Simulation summary

substitutional zinc impurity on a host site 3.9 Å below the stepped (101̄5) face of ruthenium / BEEF-vdW on rescaled rev-vdW-DF2 geometries (remark: the same calculation in rev-vdW-DF2 missed its lab check on pure metals) / Zn_Ru defect formation energy with chemical potentials from solid Zn and solid Ru: 0.37 eV
single As dopant replacing a host atom 3.6 Å under the Cu(100) surface / rev-vdW-DF2 (remark: this method missed its lab check on pure metals) / E_form(As_Cu) with respect to AsH₃(g) − 3/2 H₂(g) and solid Cu: -0.57 eV / E_seg (vs. equivalent site 5.4 Å deep, negative when this site is preferred): 0.04 eV
single S dopant replacing a host atom 4.0 Å under the Rh(110) surface / rev-vdW-DF2 (remark: this method missed its lab check on pure metals) / substitutional formation energy E_f (μ_S from gaseous H₂S minus H₂, μ_Rh from bulk solid Rh): 0.79 eV / E_seg (vs. equivalent site 5.2 Å deep, negative when this site is preferred): -0.03 eV
single Ga dopant replacing a host atom 2.5 Å under the Mo(111) surface / RPBE on rescaled rev-vdW-DF2 geometries (remark: the same calculation in rev-vdW-DF2 missed its lab check on pure metals) / E_form(Ga_Mo) with respect to GaH₃(g) − 3/2 H₂(g) and solid Mo: -0.74 eV / E_seg (vs. equivalent site 5.2 Å deep, negative when this site is preferred): 0.05 eV
zirconium incorporated at one Al lattice site 5.8 Å beneath the RuAl(100) surface (Al-terminated) / BEEF-vdW on rescaled rev-vdW-DF2 geometries (remark: the same calculation in rev-vdW-DF2 missed its lab check on pure metals) / Zr_Al defect formation energy with chemical potentials from solid Zr and solid Al: -0.06 eV
Ge in place of one Al atom 4.4 Å below the Al/Ir-terminated IrAl(110) surface / r²SCAN+rVV10 on rescaled rev-vdW-DF2 geometries (remark: the same calculation in rev-vdW-DF2 missed its lab check on pure metals) / Ge_Al defect formation energy with chemical potentials from solid Ge and solid Al: 2.24 eV
tantalum replacing one host atom in the outermost plane of the palladium (100) surface / BEEF-vdW on rescaled rev-vdW-DF2 geometries (remark: the same calculation in rev-vdW-DF2 missed its lab check on pure metals) / Ta_Pd defect formation energy with chemical potentials from solid Ta and solid Pd: -1.80 eV / E_seg (vs. equivalent site 3.9 Å deep, negative when this site is preferred): 1.14 eV
B in place of one Ni atom 3.3 Å below the Ni/Si-terminated NiSi(010) surface, axes b < a < c / BEEF-vdW on rescaled rev-vdW-DF2 geometries (remark: the same calculation in rev-vdW-DF2 missed its lab check on pure metals; metastable, as the impurity lies lower away from the site) / E_f(B_Ni) vs. BH₃(g) − 3/2 H₂(g) and FM solid Ni: 1.84 eV / E_seg (vs. equivalent site 5.0 Å deep, negative when this site is preferred): -0.11 eV
Nb_Ta substitutional defect in amorphous TaN, avg. over sites / DFT-r2SCAN (remark: not checked against measurements; a learned potential made the glass) / E_f of the substitutional defect relative to bulk Nb and bulk Ta: -0.10 eV
copper incorporated at one Si lattice site 1.9 Å beneath the NbSi₂(101̄2) surface (Si-terminated) / r²SCAN+rVV10 on rescaled rev-vdW-DF2 geometries (remark: the same calculation in rev-vdW-DF2 missed its lab check on pure metals) / Cu_Si defect formation energy with chemical potentials from solid Cu and solid Si: 1.59 eV / E_seg (vs. equivalent site 4.1 Å deep, negative when this site is preferred): -0.01 eV
W in place of one Ir atom 1.8 Å below the Ir(100) surface / BEEF-vdW on rescaled rev-vdW-DF2 geometries (remark: the same calculation in rev-vdW-DF2 missed its lab check on pure metals; the real surface reconstructs, unlike this one) / W_Ir defect formation energy with chemical potentials from solid W and solid Ir: -1.41 eV / E_seg (vs. equivalent site 3.8 Å deep, negative when this site is preferred): -0.50 eV
one Mg atom filling a single Al vacancy 4.2 Å beneath the Al/Ni-terminated (110) facet of NiAl / BEEF-vdW on rescaled rev-vdW-DF2 geometries (remark: the same calculation in rev-vdW-DF2 missed its lab check on pure metals) / Mg_Al defect formation energy with chemical potentials from solid Mg and solid Al: 0.87 eV
Cl_Ti defect at a depth of 4.5 Å in Si-terminated C49-TiSi₂(021), axes a < c < b, Cl relaxes off the site / r²SCAN+rVV10 on rescaled rev-vdW-DF2 geometries (remark: the same calculation in rev-vdW-DF2 missed its lab check on pure metals; the real surface would probably be partly covered by its own adatoms; a host atom moved far off its site) / substitutional formation energy E_f (μ_Cl from gaseous HCl minus 1/2 H₂, μ_Ti from bulk solid Ti): 5.81 eV
O in place of one Si atom 2.7 Å below the Si-terminated IrSi(011) surface, axes b < a < c, O relaxes off the site / BEEF-vdW on rescaled rev-vdW-DF2 geometries (remark: the same calculation in rev-vdW-DF2 missed its lab check on pure metals) / substitutional formation energy E_f (μ_O from gaseous H₂O minus H₂, μ_Si from bulk solid Si): 5.04 eV / E_seg (vs. equivalent site 4.5 Å deep, negative when this site is preferred): 0.27 eV
one Si atom filling a single Al vacancy 2.1 Å beneath the Al/Co-terminated (110) facet of CoAl / r²SCAN+rVV10 on rescaled rev-vdW-DF2 geometries (remark: the same calculation in rev-vdW-DF2 missed its lab check on pure metals; the slab may have a lower magnetic state) / Si_Al defect formation energy with chemical potentials from solid Si and solid Al: -0.31 eV / E_seg (vs. equivalent site 4.1 Å deep, negative when this site is preferred): -0.26 eV
Ru_W in WSi₂(112) (tetragonal, Si-terminated, site depth 1.2 Å) / RPBE on rescaled rev-vdW-DF2 geometries (remark: the same calculation in rev-vdW-DF2 missed its lab check on pure metals) / Ru_W defect formation energy with chemical potentials from solid Ru and solid W: -0.76 eV / E_seg (vs. equivalent site 5.1 Å deep, negative when this site is preferred): -0.38 eV